Simulation summary

Within HSE12+SOC, ZnTlLiSe<sub>2</sub>(010) surface (C2/m, No. 12) (d<sub>slab</sub> = 6.2 Å) is found to have a calculated bandgap of 2.70 eV.
AlAuNiHf(10-10) surface (P-3m1, No. 164) (d<sub>slab</sub> = 7.3 Å) was studied in DFT-PBEsol, where its calculated bandgap equals 0.00 eV.
Within r2SCAN+rVV10, Co<sub>4</sub>Ir<sub>3</sub>(11-20) surface (R-3m, No. 166) (d<sub>slab</sub> = 6.6 Å) is found to have a calculated bandgap of 0.00 eV.
ordered K<sub>0.5</sub>Na<sub>2.5</sub>P (P-6m2, No. 187) was studied in HSE06@PBE, where its calculated bandgap equals 0.81 eV.
Within HSE06+D3(BJ), ordered TiS<sub>1.5</sub>Te<sub>0.5</sub> (Pm, No. 6) is found to have a calculated bandgap of 0.00 eV.
Within DFT-HSE06, a (110) surface slab of Ga<sub>2</sub>Pd<sub>2</sub>PtRh (around 7 Å in thickness, indices relative to the ordered structure's axes) is found to have a calculated bandgap of 0.00 eV.
Cu2Y2Sr2SeSTe4 (Amm2) was studied in B3LYP, where its calculated bandgap equals 1.81 eV.
The (010) surface of AlNbO4 (P21212) (4.9 Å film) was studied in HSEsol, where its calculated bandgap equals 4.13 eV.
IrSbAs(001) surface (P2<sub>1</sub>/c, No. 14) (d<sub>slab</sub> = 11.7 Å) was studied in HISS, where its calculated bandgap equals 0.00 eV. In the lab, bulk IrSbAs (phase not stated) shows a band gap of 0.4 eV (ceramic, approximate thermal gap, sintered sample, data up to 800 K, resistivity versus temperature).
Within DFT-HSE06, Sn<sub>3</sub>O<sub>4</sub> (tritin tetroxide) (Pbam, No. 55) is found to have a calculated bandgap of 1.54 eV. As measured, Sn3O4 (phase not stated) has a band gap of 2.9 eV (approximate value).
HgCd<sub>4</sub>STe<sub>4</sub>(11-20) surface (R3m, No. 160) (d<sub>slab</sub> = 6.8 Å) was studied in DFT-PBEsol, where its calculated bandgap equals 1.31 eV.
ordered Cs<sub>0.2</sub>Rb<sub>0.8</sub>Br (I4/mmm, No. 139) was studied in DFT-HSE06, where its calculated bandgap equals 5.35 eV.
Within HSE06@PBE, a sheet of PbSnTe2 (Amm2) (1 layer) is found to have a calculated bandgap of 1.20 eV.
Within DFT-HSE06, Ni<sub>2</sub>TaGe<sub>3</sub> (P4/mmm, No. 123) is found to have a calculated bandgap of 0.00 eV.
Th<sub>2</sub>NBiS (I-4m2, No. 119) was studied in DFT-HSE06, where its calculated bandgap equals 0.28 eV.
RuMoNb<sub>3</sub> (Cmcm, No. 63) was studied in r2SCAN+SOC, where its calculated bandgap equals 0.00 eV.
Within DFT-HSE06, SnZnCs<sub>2</sub>Te<sub>4</sub>(100) surface (I-42m, No. 121) (d<sub>slab</sub> = 18.0 Å) is found to have a calculated bandgap of 1.90 eV.
BiZrY(100) surface (I4/mmm, No. 139) (d<sub>slab</sub> = 8.5 Å) was studied in DFT-HSE06, where its calculated bandgap equals 0.00 eV.
ordered In<sub>0.75</sub>Ga<sub>0.25</sub>N (I-42m, No. 121) was studied in r2SCANh, where its calculated bandgap equals 0.85 eV.
ZnCd<sub>4</sub>SeTe<sub>4</sub>(11-20) surface (R3m, No. 160) (d<sub>slab</sub> = 6.7 Å) was studied in DFT-HSE06, where its calculated bandgap equals 2.28 eV.
Within WC, AgAuMg<sub>2</sub> (Fm-3m, No. 225) is found to have a calculated bandgap of 0.00 eV.
Within DFT-HSE06, AgLaOSe(100) surface (P4/nmm, No. 129) (d<sub>slab</sub> = 10.2 Å) is found to have a calculated bandgap of 1.62 eV.
Pd<sub>2</sub>AsSe(001) surface (P2<sub>1</sub>/c, No. 14) (d<sub>slab</sub> = 11.4 Å) was studied in DFT-PBEsol, where its calculated bandgap equals 0.00 eV.
Within HISS, ordered Sn<sub>0.5</sub>Ge<sub>0.5</sub>Te (Cm, No. 8) is found to have a calculated bandgap of 0.38 eV.